- bare rutile SnO₂(110), ordered monolayer of the thiol C10H5F17S (R-SH → RS* + H*, R = 1H,1H,2H,2H-perfluorodecyl, H* on a surface anion), molecules packed at 2.33 per nm², 1 to a cell: BEEF-vdW on rev-vdW-DF2 geometries (remark: this kind of calculation missed its lab check; sensitive to the slab's thickness; such changes were mostly too negative) change in work function on coating (the step in the vacuum level, with no band bending) 0.01 eV
- (111) face of bare nickel, ordered monolayer of the carboxylic acid C7HF5O2 (R-COOH → RCOO* + ½ H2, R = pentafluorophenyl), molecules packed at 2.75 per nm², 1 to a cell: BEEF-vdW on rev-vdW-DF2 geometries (remark: this kind of calculation missed its lab check; such changes were mostly too negative) change in work function on coating 0.35 eV
- clean β-Ga₂O₃(010) slab, ordered monolayer of the phosphonic acid C10H6F17O3P (R-PO(OH)2 → RPO3H* + H*, R = 1H,1H,2H,2H-perfluorodecyl, H* on a surface anion), molecules packed at 1.46 per nm², 1 to a cell: BEEF-vdW on rev-vdW-DF2 geometries (remark: this kind of calculation missed its lab check; such changes were mostly too negative; protons moved, so the layer isn't quite the equation's product) change in work function on coating (the step in the vacuum level, with no band bending) -0.27 eV
- unmodified GaN (10-10) surface, ordered monolayer of the carboxylic acid C8H8O2 (R-COOH → RCOO* + H*, R = benzyl, H* on a surface anion), molecules packed at 2.43 per nm², 2 to a cell: r²SCAN+rVV10 on rev-vdW-DF2 geometries (remark: this kind of calculation missed its lab check; such changes were mostly too negative) change in work function on coating (the step in the vacuum level, with no band bending) -1.25 eV
- unmodified NiAl (110) surface, ordered monolayer of the phosphonic acid C8H19O3P (R-PO(OH)2 → RPO3* + H2, R = octyl), molecules packed at 3.46 per nm², 2 to a cell: r²SCAN+rVV10 on rev-vdW-DF2 geometries (remark: this kind of calculation missed its lab check; such changes were mostly too negative; the molecules pull a cation off the surface, and may etch it) change in work function on coating -1.89 eV
- (111) face of bare iridium, ordered monolayer of the phosphonic acid C6H6F9O3P (R-PO(OH)2 → RPO3H* + ½ H2, R = 1H,1H,2H,2H-perfluorohexyl), molecules packed at 2.24 per nm², 1 to a cell: r²SCAN+rVV10 on rev-vdW-DF2 geometries (remark: this kind of calculation missed its lab check; such changes were mostly too negative) change in work function on coating -0.86 eV
- unmodified RuO₂ (110) surface, ordered monolayer of the phosphonic acid C12H27O3P (R-PO(OH)2 → RPO3H* + H*, R = dodecyl, H* on a surface anion), molecules packed at 3.4 per nm², 2 to a cell: rev-vdW-DF2 (remark: this kind of calculation missed its lab check; r2SCAN+rVV10's magnetism here may be an artefact; such changes were mostly too negative; a proton has passed between the heads, so the equation gives their average form; without spin, though the layer may be magnetic) change in work function on coating -0.44 eV
- α-Al₂O₃ (surface orientation (1-102), no adsorbates), ordered monolayer of the thiol C18H38S (R-SH → RS* + H*, R = octadecyl, H* on a surface anion), molecules packed at 4.11 per nm², 1 to a cell: rev-vdW-DF2 (remark: this kind of calculation missed its lab check; such changes were mostly too negative) change in work function on coating (the step in the vacuum level, with no band bending) 0.22 eV
- (0001) face of bare cobalt, ordered monolayer of the carboxylic acid C19H38O2 (R-COOH → RCOO* + ½ H2, R = octadecyl), molecules packed at 4.76 per nm², 1 to a cell: optB88-vdW on rev-vdW-DF2 geometries (remark: this kind of calculation missed its lab check; such changes were mostly too negative; noisy by about 0.05 eV) change in work function on coating -1.62 eV
- bare Al(111), ordered monolayer of the phosphonic acid C11H23O3P (R-PO(OH)2 → RPO3H* + ½ H2, R = undec-10-enyl), 4.84 molecules per nm², 1 per cell: optB88-vdW on rev-vdW-DF2 geometries (remark: this kind of calculation missed its lab check; such changes were mostly too negative; noisy by about 0.05 eV; a thicker slab binds a little more weakly) change in work function on coating -1.70 eV
- adsorbate-free hexagonal-phase La₂O₃(0001), ordered monolayer of the thiol C6H6S (R-SH → RS* + H*, R = phenyl, H* on a surface anion), molecules packed at 2.99 per nm², 2 to a cell: BEEF-vdW on rev-vdW-DF2 geometries (remark: this kind of calculation missed its lab check; such changes were mostly too negative; includes a rearrangement of the surface) change in work function on coating (the step in the vacuum level, with no band bending) 0.33 eV
- unmodified RuAl (110) surface, ordered monolayer of the amine C4H11N (R-NH2 → RNH2*, R = butyl), molecules packed at 3.19 per nm², 2 to a cell: r²SCAN+rVV10 on rev-vdW-DF2 geometries (remark: this kind of calculation missed its lab check; r2SCAN+rVV10's magnetism here may be an artefact; such changes were mostly too negative) change in work function on coating -2.39 eV
- (110) face of bare tantalum, ordered monolayer of the carboxylic acid C3H6O2 (R-COOH → RCOO* + ½ H2, R = ethyl), molecules packed at 5.21 per nm², 2 to a cell: optB88-vdW on rev-vdW-DF2 geometries (remark: this kind of calculation missed its lab check; such changes were mostly too negative; noisy by about 0.05 eV; a carboxylate has bent over, and binds through its carbon too) change in work function on coating -1.21 eV
- H-terminated (111) face of diamond, one H on every top C atom, ordered monolayer of the alkyne C14H26 (C-H* + R-C≡CH → C-CH=CHR*, R = dodecyl), molecules packed at 4.56 per nm², 1 to a cell: BEEF-vdW on rev-vdW-DF2 geometries (remark: this kind of calculation missed its lab check; such changes were mostly too negative) change in work function on coating (the step in the vacuum level, with no band bending) -0.41 eV
- bare Au(111), ordered monolayer of the alcohol C8H18O (R-OH → RO* + ½ H2, R = octyl), 4.58 molecules per nm², 1 per cell: r²SCAN+rVV10 on rev-vdW-DF2 geometries (remark: this kind of calculation missed its lab check; such changes were mostly too negative; without the herringbone reconstruction) change in work function on coating -0.70 eV
- bare AlN(10-10), ordered monolayer of the amine C4H11N (R-NH2 → RNH2*, R = butyl), 2.59 molecules per nm², 2 per cell: r²SCAN+rVV10 on rev-vdW-DF2 geometries (remark: this kind of calculation missed its lab check; such changes were mostly too negative; protons moved, so the layer isn't quite the equation's product) change in work function on coating (the step in the vacuum level, with no band bending) -1.08 eV
- unmodified TiN (100) surface, ordered monolayer of the phosphonic acid C11H25O4P (R-PO(OH)2 → RPO3H* + ½ H2, R = 11-hydroxyundecyl), molecules packed at 3.74 per nm², 1 to a cell: r²SCAN+rVV10 on rev-vdW-DF2 geometries (remark: this kind of calculation missed its lab check; such changes were mostly too negative) change in work function on coating 1.18 eV
- bare tetragonal SrTiO3(001), SrO-ended, ordered monolayer of the sulfonic acid C18H38O3S (R-SO3H → RSO3* + H*, R = octadecyl, H* on a surface anion), 4.95 molecules per nm², 3 per cell: r²SCAN+rVV10 on rev-vdW-DF2 geometries (remark: this kind of calculation missed its lab check; such changes were mostly too negative) change in work function on coating (the step in the vacuum level, with no band bending) 2.16 eV
- (100) face of bare copper, ordered monolayer of the carboxylic acid C7H5F9O2 (R-COOH → RCOO* + ½ H2, R = 1H,1H,2H,2H-perfluorohexyl), molecules packed at 3.16 per nm², 1 to a cell: BEEF-vdW on rev-vdW-DF2 geometries (remark: this kind of calculation missed its lab check; such changes were mostly too negative) change in work function on coating 0.82 eV
- bare rutile TiO₂(110), ordered monolayer of the carboxylic acid C19H38O2 (R-COOH → RCOO* + H*, R = octadecyl, H* on a surface anion), molecules packed at 3.49 per nm², 2 to a cell: rev-vdW-DF2 (remark: this kind of calculation missed its lab check; sensitive to the slab's thickness; such changes were mostly too negative) change in work function on coating (the step in the vacuum level, with no band bending) -1.31 eV
- bare Ag(111), ordered monolayer of the phosphonic acid C4H11O3P (R-PO(OH)2 → RPO3* + H2, R = butyl), 3.47 molecules per nm², 1 per cell: BEEF-vdW on rev-vdW-DF2 geometries (remark: this kind of calculation missed its lab check; such changes were mostly too negative) change in work function on coating 0.37 eV
- bare Ti(0001), ordered monolayer of the thiol C10H5F17S (R-SH → RS* + ½ H2, R = 1H,1H,2H,2H-perfluorodecyl), 3.37 molecules per nm², 1 per cell: rev-vdW-DF2 (remark: this kind of calculation missed its lab check; r2SCAN+rVV10's magnetism here may be an artefact; such changes were mostly too negative; without spin, though the layer may be magnetic) change in work function on coating -1.46 eV
- (10-10) face of bare ruthenium, ordered monolayer of the carboxylic acid C9H18O2 (R-COOH → RCOO* + ½ H2, R = octyl), molecules packed at 4.36 per nm², 1 to a cell: r²SCAN+rVV10 on rev-vdW-DF2 geometries (remark: this kind of calculation missed its lab check; such changes were mostly too negative) change in work function on coating -1.37 eV
- (111) face of bare rhodium, ordered monolayer of the phosphonic acid C11H25O3P (R-PO(OH)2 → RPO3H* + ½ H2, R = undecyl), molecules packed at 4.02 per nm², 1 to a cell: r²SCAN+rVV10 on rev-vdW-DF2 geometries (remark: this kind of calculation missed its lab check; such changes were mostly too negative) change in work function on coating -1.24 eV
- bare θ-TaN(0001), ending in Ta, ordered monolayer of the amine C4H11N (R-NH2 → RNH2*, R = butyl), molecules packed at 3.84 per nm², 2 to a cell: optB88-vdW on rev-vdW-DF2 geometries (remark: this kind of calculation missed its lab check; such changes were mostly too negative; noisy by about 0.05 eV) change in work function on coating -2.60 eV
- unmodified MgO (100) surface, ordered monolayer of the amine C8H19N (R-NH2 → RNH2*, R = octyl), molecules packed at 4.55 per nm², 2 to a cell: BEEF-vdW on rev-vdW-DF2 geometries (remark: this kind of calculation missed its lab check; such changes were mostly too negative) change in work function on coating (the step in the vacuum level, with no band bending) -1.52 eV
- bare Pt(111), ordered monolayer of the phosphonic acid C12H27O3P (R-PO(OH)2 → RPO3H* + ½ H2, R = dodecyl), 3.75 molecules per nm², 1 per cell: BEEF-vdW on rev-vdW-DF2 geometries (remark: this kind of calculation missed its lab check; such changes were mostly too negative) change in work function on coating -1.62 eV
- bare Nb(110), ordered monolayer of the carboxylic acid C5H10O2 (R-COOH → RCOO* + ½ H2, R = butyl), 3.72 molecules per nm², 2 per cell: BEEF-vdW on rev-vdW-DF2 geometries (remark: this kind of calculation missed its lab check; such changes were mostly too negative; a carboxylate has bent over, and binds through its carbon too) change in work function on coating -0.90 eV
- bare Mo(110), ordered monolayer of the alcohol C10H5F17O (R-OH → RO* + ½ H2, R = 1H,1H,2H,2H-perfluorodecyl), 2.86 molecules per nm², 1 per cell: rev-vdW-DF2 (remark: this kind of calculation missed its lab check; such changes were mostly too negative) change in work function on coating -0.68 eV
- (0001) face of bare rhenium, ordered monolayer of the carboxylic acid C13H26O2 (R-COOH → RCOO* + ½ H2, R = dodecyl), molecules packed at 5.08 per nm², 1 to a cell: r²SCAN+rVV10 on rev-vdW-DF2 geometries (remark: this kind of calculation missed its lab check; such changes were mostly too negative) change in work function on coating -1.99 eV
- bare rutile GeO₂(110), ordered monolayer of the thiol C18H38S (R-SH → RS* + H*, R = octadecyl, H* on a surface anion), molecules packed at 3.74 per nm², 2 to a cell: optB88-vdW on rev-vdW-DF2 geometries (remark: this kind of calculation missed its lab check; sensitive to the slab's thickness; such changes were mostly too negative) change in work function on coating (the step in the vacuum level, with no band bending) -1.84 eV
- bare monoclinic ZrO₂(001) substrate, ordered monolayer of the phosphonic acid C8H19O3P (R-PO(OH)2 → RPO3H* + H*, R = octyl, H* on a surface anion), molecules packed at 3.73 per nm², 1 to a cell: rev-vdW-DF2 (remark: this kind of calculation missed its lab check; such changes were mostly too negative; the surface may rebuild to a lower form) change in work function on coating (the step in the vacuum level, with no band bending) -1.14 eV